Simulation summary

monoclinic ZrO2(010) between TiN(001) electrodes with 5.5 more O per nm², Ti atom (bonded to 2 O at 1.81 to 2.21 Å and 4 N at 2.06 to 2.22 Å; 2.2 Å from the defect's centre; in the electrode's outer plane) at an N vacancy (in the electrode's outer plane) in a stack | PBEsol ΔSCF on r2SCAN geometries (remark: atoms' shifts narrowly missed their lab check; one small model of the interface; includes a wider rearrangement of the stack; atoms move off their sites) | XPS binding energy of Ti 2p3/2 with respect to the Fermi level, calibrated to a single experimental line: 456.24 eV | EB(Ti 2p) − mean EB(Ti 2p, defect-free electrode interior): 0.76 eV | Ti 2p core-level shift in the initial-state approximation, relative to the average for atoms inside the electrode in the absence of the defect: 0.58 eV | screening term of ΔBE(Ti 2p) vs. avg. BE inside the electrode without the defect: 0.18 eV
clean TiN(100) surface, surface Ti atom (bonded to 5 N, and to F of the adsorbate; 0.1 Å below the adsorbate-free surface's top heavy atom; one of 2 alike) beside intact adsorbed BF3, adsorbed at an areal density of 0.86/nm² | PBEsol ΔSCF on r2SCAN+rVV10 geometries (remark: its lab check passed, but had no case like this; its calibration, in a metal, may not carry over) | Fermi-referenced Ti 2p3/2 XPS binding energy calibrated to a single measured peak: 454.87 eV
bare C54-TiSi2(001), surface Ti atom (bonded to 8 Si, and to F of the adsorbate; 0.1 Å above the adsorbate-free surface's top heavy atom) beside intact adsorbed WF6, coverage 0.64 per nm² | r2SCAN ΔSCF on r2SCAN+rVV10 geometries (remark: its lab check passed, but had no case like this; the thin slab distorts; the surface is metastable, as it has a lower form; its calibration, in a metal, may not carry over; at best metastable, as a reacted form is lower) | Fermi-referenced Ti 2p3/2 XPS binding energy calibrated to a single measured peak: 454.29 eV
hydroxylated anatase TiO2(001) surface (4.7 terminal OH/nm²), surface Ti atom (bonded to 5 O, and to N of the adsorbate; 1.4 Å below the adsorbate-free surface's top heavy atom) beside reacted Hf(NMe2)4 (turned into C8H25HfN4 (with H from the slab, on O and Ti)), adsorbed at an areal density of 0.78/nm² | HSE06 ΔSCF on r2SCAN+rVV10 geometries (remark: its lab check passed, but had no case like this; the real surface's full reconstruction is left out; its calibration, in a metal, may not carry over; other products may be lower; less sure, as electrons probably drifted into a level that the hole pulls down; less sure for a transition metal in a compound) | Ti 2p3/2 core ionization energy (relative to the vacuum level of the surface with no adsorbate, calibrated using one experimental peak): 463.37 eV